Calculated properties

Compound & Space group & System & measured & Method & Result \\
\hline
Sc2CI & P63/mmc & - & - & r2SCAN+rVV10 & bulk modulus 86 GPa \\
orthorhombic Ag1 Cl1 Na1 Rb1 Se1 & Cmc2_1 & - & - & optB86b-vdW & formation energy -1.20 eV per atom \\
trigonal Al2 Hf2 Ir2 Os4 Si1 Zr1 & P-3m1 & - & - & r2SCAN & shear modulus 126 GPa; Young's modulus 323 GPa \\
Ba4Ta2S9 & C2/c & - & - & r2SCAN & bulk modulus 42 GPa \\
double perovskite strontium aluminum tantalate & Fm-3m & - & - & r2SCAN & electrons' distance to the next band at their edge 0.00 eV; holes' least distance to the next band, among the states near their edge 0.00 eV; hole mass in the lightest direction 1.80 mₑ; hole mass in the heaviest direction 1.80 mₑ; distance from the holes' edge to the other spin's 0.00 eV; holes' distance to the next band at their edge 0.00 eV \\
Ti2InAs2O & I4/mcm & - & - & r2SCAN & density 5.28 g/cm³; cohesive energy 4.61 eV/atom; states at Fermi level 0.535 per eV per atom \\
tetragonal Bi4 Hf4 Li1 Re16 Ta14 & P4/mmm & - & - & r2SCAN & volume 18.3 Å³ per atom \\
tetragonal Al2 Bi1 S4 & P4/nnc & - & - & r2SCAN & density 3.75 g/cm³; energy above competing phases -41 meV/atom; cohesive energy 4.07 eV/atom \\
monoclinic copper(I) oxide (Cu2O) & C2/m & (100) face & Cu2O (Pn-3m): ionisation energy 5.15 eV (photoemission threshold); Cu2O (cuprite, Pn-3m): electron affinity 3.1 eV (300 K, approximate value) & HSE06, as a correction to r2SCAN+U+rVV10 & ionisation energy by HSE06 5.10 eV; electron affinity by HSE06 3.16 eV \\
orthorhombic Cu1 P3 Si2 & Imm2 & - & - & HSE06 & calculated least direct gap 0.27 eV \\
monoclinic HfNb8WC8H2 & Cm & - & - & r2SCAN & net magnetic moment 0.00 μB per atom \\
orthorhombic cadmium hydroxyfluoride (Cd(OH)F) & P2_12_12_1 & - & - & r2SCAN & volume 11.5 Å³ per atom \\
Y2Si2O7 & P21/m & - & - & r2SCAN & depth of the self-trapped hole's level 2.53 eV; hole self-trapping energy 1.05 eV \\
orthorhombic Al4 Fe1 Ru1 & F222 & - & - & r2SCAN & net magnetic moment 0.00 μB per atom \\
cubic Ga1 Mg3 N1 & Pm-3m & - & - & r2SCAN & density 3.37 g/cm³; energy above competing phases 91 meV/atom; cohesive energy 3.00 eV/atom; states at Fermi level 0.27 per eV per atom \\
orthorhombic ordered SrGe0.5Si0.5 & Amm2 & - & - & r2SCAN+rVV10 & net magnetic moment 0.00 μB per atom \\
orthorhombic Cs1 H1 K1 P1 Zn1 & Cmc2_1 & - & - & r2SCAN+rVV10 & formation energy -0.44 eV per atom \\
hexagonal B36 V17 Zr1 (10-13) surface & P6/mmm & - & - & r2SCAN & surface energy 2.74 J/m² \\
monoclinic Mo1 O6 Ta1 Th1 & P2_1/c & - & - & r2SCAN+rVV10 & formation energy -3.13 eV per atom \\
Hf2(BO4)(PO4) & I-4 & - & - & r2SCAN & shear modulus 122 GPa; Young's modulus 319 GPa \\
monoclinic Be2 H6 Ru1 & C2/m & neutral Ru vacancy defect (VRu) & - & r2SCAN & change of the net moment by a vacancy 0.00 μB \\
Ba12Ni2Bi5Te & Pm & - & - & r2SCAN+rVV10 & net magnetic moment 0.12 μB per atom \\
hexagonal ordered Hf1.5Zr0.5Si & P-62m & - & - & r2SCAN & bulk modulus 142 GPa \\
cubic N4 Ta1 Ti3 & Pm-3m & - & - & r2SCAN & volume 9.8 Å³ per atom \\